AuCrTe2 in R-3m, (10-10) surface, film thickness 5.7 Å; PBEsol; density of states within about 0.2 eV of the Fermi level: 0.391 states/eV per atom; spin polarisation near the Fermi level: 47.86 %; largest spin moment on one atom: 3.666 μB
Ti2CrZn in P4/mmm, (110) surface, film thickness 4.3 Å; TM; density of states within about 0.2 eV of the Fermi level: 1.103 states/eV per atom
Nb4GaSb2 in I4/mcm, (101) surface, film thickness 6.7 Å; HISS; density of states within about 0.2 eV of the Fermi level: 0.547 states/eV per atom
Pd5Ag, (010) film, about 12 Å thick, with Au for the outermost Pd; HSE06; density of states within about 0.2 eV of the Fermi level: 0.530 states/eV per atom
Ta4Pt5Zn in P4/mmm, (101) surface, film thickness 11.1 Å; PBEsol; density of states within about 0.2 eV of the Fermi level: 0.671 states/eV per atom
Zr3Au2Zn4 in C2/m, (001) surface, film thickness 14.0 Å; HISS; density of states within about 0.2 eV of the Fermi level: 0.527 states/eV per atom
V5Mo4Rh in P4/mmm, (110) surface, film thickness 8.6 Å; HSE12; density of states within about 0.2 eV of the Fermi level: 0.534 states/eV per atom
La3Bi2S in P-3m1, (11-20) surface, film thickness 8.9 Å; HSE06; density of states within about 0.2 eV of the Fermi level: 0.310 states/eV per atom
Hf2VC3 in I4/mmm, (110) surface, film thickness 9.0 Å; rev-vdW-DF2; density of states within about 0.2 eV of the Fermi level: 0.301 states/eV per atom
Nb3Ru, slab model of the (010) surface, ~9 Å thick ({110} of the parent cubic lattice), outermost Nb replaced by Ta; PBEsol; density of states within about 0.2 eV of the Fermi level: 0.808 states/eV per atom
Ta2CrS5Se in Cm; r2SCAN; density of states within about 0.2 eV of the Fermi level: 0.357 states/eV per atom; spin polarisation near the Fermi level: -100 %; largest spin moment on one atom: 2.256 μB
BaPb3, slab model of the (0001) surface, roughly 14 Å in thickness, outermost Pb sites occupied by Sn; HSE06 (remark: doubtful); density of states within about 0.2 eV of the Fermi level: 0.417 states/eV per atom
La5NS4 in R-3m; PBEsol; density of states within about 0.2 eV of the Fermi level: 0.437 states/eV per atom
V5RhPt4 in P4/mmm, (110) surface, film thickness 5.7 Å; r2SCAN; density of states within about 0.2 eV of the Fermi level: 1.073 states/eV per atom
Hf3RuZn2, (110) film, about 9 Å thick, with Os for the outermost Ru; HSE06; density of states within about 0.2 eV of the Fermi level: 0.543 states/eV per atom
La2Ni2Au in Cmmm; PBEsol; density of states within about 0.2 eV of the Fermi level: 0.766 states/eV per atom
Pd6Cu2Ge in P-62m, (10-10) surface, film thickness 12.5 Å; r2SCAN+D3(BJ)+SOC; density of states within about 0.2 eV of the Fermi level: 0.430 states/eV per atom
LiPdH in P4/mmm; r2SCAN+SOC; density of states within about 0.2 eV of the Fermi level: 0.137 states/eV per atom
TaWS2Se2 in Cm; LDA; density of states within about 0.2 eV of the Fermi level: 0.480 states/eV per atom
Sr2LaAg6, (10-10) film, about 14 Å thick ({11-20} on the underlying hexagonal axes); HSE06; density of states within about 0.2 eV of the Fermi level: 0.440 states/eV per atom
Zr5Mo in P4/mmm, (101) surface, 6.4 Å film; SOGGA; density of states within about 0.2 eV of the Fermi level: 1.403 states/eV per atom
CaRhSn2 in Cmcm, (001) surface, film thickness 11.2 Å; r2SCAN+SOC; density of states within about 0.2 eV of the Fermi level: 0.467 states/eV per atom
Ag4Cu3 in I4mm, (100) surface, film thickness 4.2 Å; HISS; density of states within about 0.2 eV of the Fermi level: 0.239 states/eV per atom
V in Im-3m, (11-20) surface, film thickness 10.7 Å; rev-vdW-DF2; density of states within about 0.2 eV of the Fermi level: 1.668 states/eV per atom